DFT results

Calculations on CaC2-type barium peroxide (-4.5% biaxial strain in the (110) plane, other dimensions held) with AM05 yield a theoretical minimum direct energy gap of 1.954 eV.